DFT results

Within TPSS, TaNbBiO$_7$F (Amm2) (remark: doubtful: it includes the strain energy of another functional's geometry) is found to have a formation energy of -2.13 eV per atom. CdHg2ZnTe4 (I-4) (+1.6% biaxial strain in the (001) plane, other dimensions held) was studied in CAM-B3LYP, where its computed band gap equals 2.78 eV. Within rev-vdW-DF2, CrAsSe$_4$ (C2/m) (spin spiral with a rotation angle of 120°) is found to have a largest spin moment on one atom of 2.291 μB and an energy relative to the parallel start of 104.4 meV per Cr atom. GeFBr (C2/m) was studied in rev-vdW-DF2, where its volume equals 23.8 Å³ per atom. Within PET-OMAD-S (machine-learned potential), Ta$_2$Nb$_4$As$_3$Bi$_3$ (Cm) is found to have a volume of 19.8 Å³ per atom. Within rMS-RPBEl, SbS$_2$H (R3m) (remark: doubtful: it includes the strain energy of another functional's geometry) is found to have a formation energy of 0.64 eV per atom. Within GGA-PBEsol, Pt$_4$CoCuAl$_6$ (I4/mmm) ((001) in-plane biaxial strain of -0.5%) is found to have a density of states within about 0.4 eV of the Fermi level of 0.357 states/eV per atom, an energy relative to the unstrained cell of 0.230 meV/atom and a mean in-plane stress, positive in tension of -0.705 GPa. Mg3SSeTe (Imm2) was studied in MACE-MPA-0 (machine-learned potential), where its formation energy equals -1.17 eV per atom.